{"compound": "[Ce(OH)₃(H₂O)₄]⁺ dissolved in water", "system": "pentagonal bipyramidal, singlet", "method": "ωB97M-V/SMD//B3LYP-D4 with no outer waters", "highest occupied molecular orbital (HOMO) energy [eV]": -10.694, "lowest unoccupied MO energy (orbital may be spatially diffuse) [eV]": -0.701, "ΔE_solv (continuum model) [kJ/mol]": -423.0, "electric dipole moment μ (centre-of-mass origin) [D]": 11.81}
{"compound": "a-InZnO (In:Zn = 1:3)", "system": "O atom (bonded to 4 Zn at 1.91 to 2.00 Å), defect-free, quenched sample 1", "method": "r²SCAN", "remark": "such values missed their lab check; a learned potential made the glass", "¹⁷O C_Q [MHz]": 1.88, "EFG tensor asymmetry": 0.33}
{"compound": "CaZnPb", "space_group": "P6₃/mmc", "system": "r2SCAN structure", "method": "r2SCAN+SOC + Boltzmann transport with a constant mean free path", "remark": "the same calculation in r2SCAN missed its lab check; the mean Hall coefficient's sign depends on the scattering that is assumed; so anisotropic that a polycrystal's value can lie far from the mean", "weak-field ordinary Hall coefficient at 295 K with the magnetic field along the a axis [×10⁻¹⁰ m³/C]": -32.6, "ordinary Hall resistivity per unit field ρH/B at 295 K for weak B along c (negative for electron-like conduction) [×10⁻¹⁰ m³/C]": -32.5, "direction-averaged ordinary low-field Hall coefficient RH at 295 K (negative for electrons) [×10⁻¹⁰ m³/C]": -32.6}
{"compound": "LuNiSi₂", "space_group": "Cmcm", "system": "r2SCAN structure, axes a < c < b", "method": "HSE06 + Boltzmann transport with a constant mean free path", "remark": "the same calculation in r2SCAN missed its lab check", "effective carrier density derived from the magnitude of the averaged Hall coefficient at 295 K [×10²² cm⁻³]": 3.41, "Hall mobility at 295 K normalized to a 1 nm mean free path [cm²/Vs]": 1.27}